Computed values

SevenNet-l3i5 (machine-learned potential) predicts that PdFePtNi in Pmmm, no. 47 has a frequency of the lowest Γ-point optical mode (negative values denote imaginary frequencies) of 64.68 cm-1.
PBE+D3 predicts that GeSSe in P3m1, no. 156 has a frequency of the lowest Γ-point optical mode (negative values denote imaginary frequencies) of 146.0 cm-1.
HSE06@PBE gives Mg2SSe in R-3m (+2.4% biaxial strain in the (11-20) plane, other dimensions held) a computed direct band gap of 3.361 eV.
PET-MAD-S 1.6 (machine-learned potential) gives Zn$_{3}$S$_{2}$Se in Cm, no. 8 (-0.8% axial strain in the [100] direction) an average volume per atom of 20.6 Å^3/atom.
DFT (PBE) gives titanium(IV) oxide (TiO$_{2}$) in Fm$\bar{3}$m, no. 225 (at the lattice parameters of HfO$_{2}$) a stiffness matrix element C11 of 395.1 GPa, a stiffness matrix element C12 of -9.95 GPa and a stiffness matrix element C44 of -0.94 GPa.
DFT (r2SCAN) gives BaVBi$_{2}$ in I4/mmm, no. 139 (remark: doubtful: it includes the strain energy of another functional's geometry) a formation enthalpy of -0.44 eV atom⁻¹.
PBE+D3 gives Ca5OSe4 in I4/mmm (on the lattice of Ca5OS4) a computed energy gap of 1.68 eV.
MACE-MPA-0 (machine-learned potential) predicts that LaYCr$_{2}$O$_{6}$ in R3, no. 146 has a bulk modulus B of 164 GPa.
PET-OMat-S (machine-learned potential) gives TaV$_{4}$N$_{5}$ in P$\bar{6}$m2, no. 187 an average volume per atom of 9.1 Å^3/atom.
hybrid DFT (HSE06) predicts that pyrargyrite silver orthothioantimonite (at a pressure of 1.5 GPa) has a computed direct band gap of 2.116 eV.
MACE-MPA-0 (machine-learned potential) gives Li$_{2}$BiAsO$_{6}$ in R3, no. 146 a Hill shear modulus of 24.15 GPa, a VRH Young's modulus of 64.46 GPa, a stiffness matrix element C11 of 192.9 GPa, a stiffness matrix element C12 of 91.34 GPa, a stiffness matrix element C13 of 7.19 GPa and a stiffness matrix element C33 of 80.24 GPa.
DFT (PBEsol) gives ScGaAlN3 in Cc a theoretical density of 4.283 g/cm^3, a nearest-neighbor distance averaged over all atoms of 1.932 Å, a cell length a of 9.865 Å, a unit cell dimension b of 5.687 Å, a unit-cell edge length c of 5.078 Å and a β (conventional cell) of 90.08 degrees.
DFT (PBEsol) gives In2NAs in R3m a frequency of the lowest Γ-point optical mode (negative values denote imaginary frequencies) of 46.46 cm-1.
DFT (r2SCAN) predicts that LiCuS$_{2}$ in Pnnm, no. 58 has a computed energy gap of 0.54 eV.
DFT (LDA) predicts that Cd5S3Se2 in R3m has a formation enthalpy of -0.61 eV atom⁻¹.
rev-vdW-DF2 predicts that W3MoSe8 in P-6m2 has a cell length a of 3.302 Å, a unit-cell edge length c of 26.15 Å, a theoretical density of 8.600 g/cm^3, a nearest-neighbor distance averaged over all atoms of 2.544 Å, a shortest bond length from W to its first coordination sphere of 2.546 Å and a longest W–neighbour distance in the first coordination sphere of 2.546 Å.
DFT (PBEsol) gives Ti$_{2}$TaNbCo$_{8}$ in R3m, no. 160 (+4.5% axial strain in the [11$\bar{2}$0] direction) an average volume per atom of 12.2 Å^3/atom.
vdW-DF-cx gives Co$_{3}$NiGe$_{2}$ in Pm, no. 6 an electronic density of states near the Fermi level (within about 0.4 eV) of 0.996 states/eV per atom, a spin polarization around the Fermi energy of -16.95 % and a maximum local spin moment of 0.504 μB.
DFT (PBE) gives Y$_{3}$TaO$_{7}$ in Cmmm, no. 65 (at the lattice parameters of La$_{3}$TaO$_{7}$) a computed energy gap of 3.35 eV.
DFT (PBE) predicts that Ge$_{2}$N$_{2}$O in Cmc2$_{1}$, no. 36 has an effective mass of electrons of 0.32 mₑ.
DFT (PBEsol) predicts that AgAsSe$_{2}$ in R$\bar{3}$m, no. 166 has an average Fermi velocity of 5.118 10⁵ m/s.
PBE+D3(BJ) predicts that tetragonal perovskite PbVO$_{3}$ (AFM, alternating (100) planes) has a theoretical density of 7.430 g/cm^3 and a nearest-neighbor distance averaged over all atoms of 1.941 Å.
revPBE gives CuFeOTe in P3m1, no. 156 (remark: not the ground state; doubtful: it includes the strain energy of another functional's geometry) a formation enthalpy of -0.25 eV atom⁻¹.
hybrid DFT (HSE06) predicts that coccinite (mercury diiodide) has a computed direct band gap of 2.098 eV. Measurements on it find a band gap of 2.1 eV (red tetragonal, 300 K).